brucite MgH2O2 (P-3m1), sheet, 2 layers | PBEsol+D3 | ionization energy: 4.4 eV
Cd3 Mg1 O6 Zn2 (P3m1, No. 156), Cu substitutional on Zn (site 2 of 2), with 25% copper | LDA+U (remark: doubtful: the moment doesn't fit the electron count, so bands are partly filled on this k-mesh) | total spin moment m_s of the cell: 1.124 Bohr magnetons | highest spin moment of any atom: 0.741 Bohr magnetons
ordered Mo0.5W0.5Se2 (P-6m2, No. 187), Bi substitutional on Se (next to 3 Mo), substituted fraction x = 1/16 | r²SCAN+rVV10 (remark: doubtful: it includes the strain energy of another functional's geometry) | energy of substitution: 2.3 eV
ordered Hf0.5Ti0.5O2 (P2/c, No. 13), (001) facet, d_slab = 10.2 Å | GGA-PBEsol | CBM depth below vacuum: 4.1 eV
Sb1 Sc1 Se2 Te1 (R3m, No. 160), nanosheet, 1L nanosheet | DFT-LDA (remark: doubtful) | CBM depth below vacuum: 5.2 eV
B4 Fe2 Mo1 (Immm, No. 71), (001) facet, d_slab = 6.3 Å | DFT-LDA | electronic density of states near the Fermi level (within about 0.2 eV): 0.571 states/eV per atom | spin polarisation in the vicinity of the Fermi level: -41.02 % | highest spin moment of any atom: 1.772 Bohr magnetons
ordered Al0.25Ga0.75P (P-43m, No. 215), Hg substitutional on Ga, with 8.33% mercury | GGA-PBE | calculated largest E_g near the Fermi energy: 1.415 eV | calculated energy separation between the highest filled and lowest empty states: 0.000 eV
rock salt RbBr (Fm-3m, No. 225), neutral Rb interstitial, 32-atom supercell | GGA-PBE (remark: doubtful) | total spin moment m_s of the cell: 0.002 Bohr magnetons | highest spin moment of any atom: 0.000 Bohr magnetons
Al5 As6 Ga1 (Pmm2, No. 25) | r²SCAN | calculated energy gap: 1.8 eV
GeSi9 (Cm), neutral Si vacancy (site 9 of 9), 30-atom cell | r²SCAN (remark: doubtful) | calculated largest E_g near the Fermi energy: 0.223 eV
rock salt ZrN, (001) facet, d_slab = 11.4 Å | BLYP (remark: doubtful: it includes the strain energy of another functional's geometry) | surface energy σ: 1.0 J/m^2
Mo, (001)-oriented slab, approx. thickness 8 Å, Ta instead of the outermost Mo | GGA-PBE | E_vac − E_F: 4.0 eV